SnBrI [Pnma], +1.5% biaxial strain in the (001) plane
functional: LAK
hole mass (harmonic mean over directions): 0.618 m_e

ordered Rb0.4Na0.6Br [C2/m]
functional: DFT-PBEsol
mean electron effective mass: 0.34 electron masses

Cs3Na6SbAs2O12 [I222]
functional: DFT-r2SCAN
formation energy: -1.83 eV per atom

CaSn2Zn3O6 [P4mm]
functional: rev-vdW-DF2
reflectance at 589 nm: 20.02 %
refractive index at 589 nm: 2.506
extinction coefficient at 589 nm: 0.490
refractive index at 193 nm: 1.768
extinction coefficient at 193 nm: 0.967

Rb3ErV2O8 [P-3m1], on the lattice of K3ErV2O8
functional: DFT-HSE06
calculated band gap: 5.03 eV

VSn2 [I4/mcm]
functional: DFT-PBEsol
calculated band gap: 0.00 eV

Ca5Mg4Al [P4/mmm]
functional: r²SCAN-L
calculated band gap: 0.00 eV

Rh2CoPtAl4 [R-3m], -2% biaxial strain in the (0001) plane
functional: DFT-HSE06
density of states within about 0.2 eV of the Fermi level: 0.139 states/eV per atom
spin polarisation near the Fermi level: 26.42 %
largest spin moment on one atom: 1.636 μB

D019 Fe3Ga [P63/mmc], +3% biaxial strain in the (0001) plane, other dimensions held
functional: GAM
net magnetic moment: 2.04 μB per atom

ordered AgCuAl0.5In0.5GaSe2Te2 [C2]
functional: CHGNet 0.3.0 (machine-learned potential)
volume: 27.5 Å³ per atom

ordered Cs0.5K0.5SnAs [P3m1]
functional: DFT-r2SCAN
hole mass (harmonic mean over directions): 0.329 m_e
shear modulus (Hill average): 17.22 GPa
Young's modulus (Hill average): 42.77 GPa
elastic constant C11: 53.34 GPa
elastic constant C12: 17.44 GPa

HfTa2C [Cmmm], +3% uniaxial strain along [100], other dimensions held
functional: DFT-r2SCAN
mean distance to the nearest neighbour: 2.223 Å
shortest distance from Ta to its first shell of neighbours: 2.141 Å
longest distance from Ta to its first shell of neighbours: 2.141 Å

Ti4N5 [I4/m], +3.6% shear strain between [110] and [001]
functional: GFN1-xTB (tight binding)
energy relative to the unstrained cell: 4.128 meV/atom
shear stress: 3.896 GPa

HgSnSeTe [P3m1]
functional: r²SCAN+rVV10
density: 6.722 g/cm³
mean distance to the nearest neighbour: 2.781 Å
lattice constant a: 4.290 Å
lattice constant c: 16.30 Å
mean distance from the Hg site to its 4 nearest neighbours: 2.728 Å

Hg3PI3 [Pm]
functional: TASK
calculated smallest direct gap: 1.502 eV

Cu3Mo13 [Amm2], +0.75% shear strain between [100] and [001]
functional: DFT-r2SCAN
density of states within about 0.4 eV of the Fermi level: 0.769 states/eV per atom
energy relative to the unstrained cell: 0.270 meV/atom
shear stress: 0.770 GPa

ordered Hf0.8Zr0.2Se1.6Te0.4 [P3m1]
functional: TM
remark: doubtful: it includes the strain energy of another functional's geometry
formation energy: -1.27 eV per atom

B4N2PAs [Pmm2]
functional: SG4
remark: doubtful: it includes the strain energy of another functional's geometry
formation energy: -0.03 eV per atom

Ca2MnI6 [P-31m], at 1 GPa
functional: DFT (LDA)
largest spin moment on one atom: 4.215 μB

InC4Se2F2 [P-1]
functional: rev-vdW-DF2
volume: 16.4 Å³ per atom

ordered Hf0.2Zr0.8Zn [P4/mmm], -1.6% uniaxial strain along [100]
functional: DFT-r2SCAN
volume: 18.1 Å³ per atom

Ba2SrI6 [P-62m], -0.8% uniaxial strain along [11-20]
functional: DFT-HSE06
volume: 40.7 Å³ per atom

Sc5AuAg4 [P4/mmm]
functional: optB86b-vdW
remark: doubtful: it includes the strain energy of another functional's geometry
formation energy: -0.41 eV per atom

Sc5Sb4Te [I4/m]
functional: HSEsol
calculated band gap: 0.00 eV